ordered LaI0.5Br2.5 [Cm, No. 8] / r2SCAN+D3(BJ) / mean distance from I to its 2 nearest neighbours: 3.274 Å / mean distance from Br to its 2 nearest neighbours: 3.039 Å
HfRuI2Br4 [C2/m] / HSE06+D3 / mean distance from I to its 2 nearest neighbours: 2.763 Å / mean distance from Br to its 2 nearest neighbours: 2.569 Å
Ag2BrICl2 [P1] / r2SCAN+D3(BJ) / mean distance from I to its 2 nearest neighbours: 2.767 Å